DFT results

Ca3Co2O7 (space group Cmc21) by r²SCAN+U -> site-averaged Co spin moment (incl. induced contributions) 1 Bohr magnetons
Sr2NbMoO6 (space group C2/m) by DFT-r2SCAN -> site-averaged Mo spin moment (incl. induced contributions) 2.79 Bohr magnetons
NaV2O5 (space group Pmmn) by r²SCAN+U -> site-averaged V spin moment (incl. induced contributions) 0.50 Bohr magnetons
RbCrF6 (space group R-3) by r²SCAN+U -> site-averaged Cr spin moment (incl. induced contributions) 1 Bohr magnetons
KMnPO4·H2O (space group Pmn2_1) by r²SCAN+U -> site-averaged Mn spin moment (incl. induced contributions) 5 Bohr magnetons
Ag3ReCl2F6 (space group C2/m) by DFT-r2SCAN -> site-averaged Re spin moment (incl. induced contributions) 2 Bohr magnetons
Sr2NiUO6 (space group P21/c) by r²SCAN+U -> site-averaged Ni spin moment (incl. induced contributions) 2 Bohr magnetons
Mn2VSbO6 (space group P2_1/c) by r²SCAN+U -> site-averaged Mn spin moment (incl. induced contributions) 5 Bohr magnetons, site-averaged V spin moment (incl. induced contributions) 2 Bohr magnetons
Cu2CrBr6 (space group C2/c) by DFT-r2SCAN -> site-averaged Cr spin moment (incl. induced contributions) 2 Bohr magnetons
Zr2Co3Al (space group P6_3/mmc) by DFT-r2SCAN -> site-averaged Co spin moment (incl. induced contributions) 0.72 Bohr magnetons
ZrCoNi (space group Imma) by DFT-r2SCAN -> site-averaged Co spin moment (incl. induced contributions) 0.93 Bohr magnetons
AgMgCl4 (space group P2_1/c) by r²SCAN+rVV10 -> site-averaged Ag spin moment (incl. induced contributions) 1 Bohr magnetons
AgSiTeO6 (space group C2/c) by DFT-r2SCAN -> site-averaged Ag spin moment (incl. induced contributions) 1 Bohr magnetons
Ca2CrTaO6 (space group P21/c) by r²SCAN+U -> site-averaged Cr spin moment (incl. induced contributions) 3 Bohr magnetons
CaMg14TiO16 (space group Pmmm) by DFT-r2SCAN -> site-averaged Ti spin moment (incl. induced contributions) 1.95 Bohr magnetons
TlPdI2Br6 (space group P1) by r²SCAN+rVV10 -> site-averaged Pd spin moment (incl. induced contributions) 0.80 Bohr magnetons